When the potassium lithium antimonide KLi2Sb (Fm-3m) is calculated with AK13 (remark: doubtful), the m_e* is 0.54 m_0. We ran r2SCAN on B2 Br1 Cl1 O6 Sr4 (P3m1) and found that its m_e* is 0.52 m_0. When the yttrium chromium silicide YCrSi (P4/nmm) is calculated with HSE06 (remark: not the ground state; doubtful), the lowest zone-centre optic mode frequency (negative when imaginary) is 106.1 1/cm. When strontium stannate (Imma) (+1.5% shear, axes [010] and [100]) is calculated with PBEsol (remark: without LO-TO splitting), the highest optical phonon frequency at Γ is 729 1/cm. When tetragonal potassium azide (uniaxial [100] strain of -3%, laterally clamped) is calculated with PBEsol, the low-frequency dielectric constant is 5.5. In the lab, unstrained KN3 (I4/mcm) shows a static permittivity of 6.9. When the lead tin telluride Pb7SnTe8 (Fm-3m) is calculated with BEEF-vdW, the calculated minimum vertical band gap is 0.645 eV. When the Rh-Ag compound RhAg4 (I4/m) (uniaxial [001] strain of +2.4%, laterally clamped) is calculated with HSE06, the lowest zone-centre optic mode frequency (negative when imaginary) is 97.90 1/cm. When cadmium silicon phosphide chalcopyrite is calculated with PBEsol+D3, the formation energy per atom is -0.24 eV per atom. In experiments on it, the formation enthalpy is -108.8 kJ/mol. When lead(IV) chloride (C2/c) (under 4.5 GPa pressure) is calculated with LDA+SOC (remark: without LO-TO splitting), the highest optical phonon frequency at Γ is 348 1/cm. When the V-Cr compound V7Cr (I4/mmm) (+3% biaxial strain in (001), no Poisson relaxation) is calculated with HSE06, the calculated E_g is 0.00 eV. When Mg1 S2 Se2 Zn3 (R3m) (uniaxial [0001] strain of -0.5%) is calculated with BEEF-vdW, the average volume per atom is 22.9 Å^3/atom. When the lithium silver gold fluoride Li3Ag2AuF6 (C2/m) is calculated with r2SCAN (remark: without LO-TO splitting), the highest optical phonon frequency at Γ is 519 1/cm. When Ba2BiSbO6 (R-3) (-1% biaxial strain in the (0001) plane) is calculated with PBEsol, the calculated E_g is 1.84 eV. When the Cu-Pt compound CuPt4 (I4/m) (under biaxial strain of +1.6% in the (001) plane) is calculated with r2SCAN, the average volume per atom is 14.7 Å^3/atom. When In2SnSe (I-42d) is calculated with PBEsol, the formation energy per atom is -0.17 eV per atom. We ran AM05 on Ba5Ga (P4/mmm) and found that its average volume per atom is 50.5 Å^3/atom. We ran r2SCAN on the sodium gallium indium iodide NaGaIn2I6 (R-3) (remark: without LO-TO splitting) and found that its highest optical phonon frequency at Γ is 145 1/cm. We ran TASK on Br5 Cs2 S1 Ta1 (I4mm) (remark: doubtful) and found that its m_e* is 1.90 m_0. When P1 Se4 Y1 (P-1) (under 0.5 GPa pressure) is calculated with HSE06+D3(BJ) (remark: without LO-TO splitting), the highest optical phonon frequency at Γ is 492 1/cm. We ran r2SCAN on YTeF (P-6m2) and found that its formation energy per atom is -2.89 eV per atom. We ran DD-RSH-CAM+SOC on MgIn2S4 (P-42m) and found that its calculated E_g is 3.35 eV. We ran LDA on the hafnium titanium nitride HfTi3N4 (Pmmm) and found that its calculated E_g is 0.00 eV. When Br2 I1 Zr1 (Ama2) is calculated with OFR2 (remark: doubtful: it includes the strain energy of another functional's geometry), the formation energy per atom is -1.54 eV per atom. We ran PBEsol on Fr1 I2 K2 O1 Rb1 (I4mm) (remark: without LO-TO splitting) and found that its highest optical phonon frequency at Γ is 262 1/cm. We ran PBEsol on Pt2 S1 Se1 Te2 (Pm) (remark: doubtful: it relaxed to a cell whose proportions differ from the given one's by over 8%) and found that its incompressibility is 70 GPa. We ran PBEsol on the Ti-Pt compound Ti4Pt (R-3m) and found that its formation energy per atom is -0.47 eV per atom. We ran r²SCAN+D3(BJ) on the strontium hafnium sulfide Sr2HfS4 (Pbam) and found that its average ε_∞ is 5.389 and its orientationally averaged refractive index in the long-wavelength limit is 2.321. We ran PBEsol on the gold chromium oxide Au2CrO2 (P-3m1) and found that its lowest zone-centre optic mode frequency (negative when imaginary) is 25.05 1/cm. When the Cs-K-Au-Bi compound CsK3Au2Bi2 (Pm) is calculated with r2SCAN, the calculated E_g is 1.01 eV. When PdAgO2 (Pmna) is calculated with PBEsol, the lattice parameter a is 5.403 angstrom, the unit-cell edge length b is 4.468 angstrom, the lattice constant c is 4.395 angstrom, the calculated density is 7.711 g/cm^3 and the average nearest-neighbor distance is 2.039 angstrom. When Cl1 H1 Li2 O1 (P4mm) is calculated with r²SCAN+D3(BJ) (remark: without LO-TO splitting), the highest optical phonon frequency at Γ is 3779 1/cm. We ran WC on the potassium strontium arsenide KSrAs (F-43m) and found that its harmonic mean of the directional hole effective masses is 1.245 m_0.